Simulation summary

- InNi<sub>2</sub>CuSb [P3m1]: vdW-DF-cx density of states within about 0.2 eV of the Fermi level 0.373 states/eV per atom
- FeTe (iron(II) telluride) [Fm-3m]: TASK (remark: not the ground state) density of states within about 0.2 eV of the Fermi level 1.686 states/eV per atom, mean Fermi velocity 2.233 10⁵ m/s, spin polarisation near the Fermi level -78.46 %, largest spin moment on one atom 3.390 μB; vs measured: FeTe (P4/nmm): ordered moment = 2 μB (for Fe, approximate, slightly off-stoichiometric)
- FeSr<sub>2</sub>O<sub>3</sub>H [Immm]: HSE12s (remark: doubtful) calculated band gap 1.76 eV
- Ru<sub>2</sub>B<sub>3</sub> [P6<sub>3</sub>/mmc], 15 GPa: r²SCAN+rVV10 calculated band gap 0.00 eV